Computed values

[DFT-r2SCAN] Pr5Ir2O12 (C2/m) (remark: 4f levels left out): computed electronic band gap = 0.28 eV
[DFT-HSE06] Co2Sn3Te3 (No. 148): computed direct gap Eg^dir = 1.09 eV
[MPB, on r²SCAN+rVV10 with the gap of HSE06] Ga2Mg2S3Te2 (No. 164): min. pitch of two adjacent waveguides operating at 1310 nm = 1329 nm
[r²SCAN+rVV10] Au2BaS2 (No. 141): magnetic moment per atom = 0.00 Bohr magnetons per atom
[HSEsol] InAlTe3 (Cc): magnetic moment per atom = 0.00 Bohr magnetons per atom
[Slack's formula on r²SCAN's elastic constants] zinc orthogermanate (No. 148): Slack-model lattice thermal conductivity κL at 300 K = 0.5 W/m-K
[r²SCANh] Ba2O6SrU (No. 14): average volume per atom = 17.3 Å3/atom
[PBEsol, harmonic] Au5K (No. 191), element: Au: PBEsol rms displacement of Au along one axis at 298 K = 0.093 Å
[r²SCAN+U] ilmenite-type NiMnO3 (R-3): average volume per atom = 9.5 Å3/atom
[DFT-r2SCAN] MgRhP (P-62m): incompressibility = 150 GPa
[AMSET without the carriers' screening of phonons (r²SCAN's bands fitted to HSE06's, with spin-orbit coupling)] Sr3SbBr3 (Pm-3m): hole mobility at 600 K (AMSET) = 9 cm²/Vs, maximum p-type power factor at 600 K from AMSET = 2.9 μW/(cm K²), S (AMSET, p = 10¹⁹ cm⁻³, T = 600 K) = 332 μV K⁻¹, ZT_max (p-type, T = 600 K, κph assumed) = 0.15, hole drift mobility along the second-best axis at T = 600 K from AMSET = 9 cm²/Vs, hole POP scattering rate at 600 K (undoped crystal) = 392.2 per ps
[HSE06+D3] Li2S2SeSn (No. 36): heat of formation = -1.02 eV atom⁻¹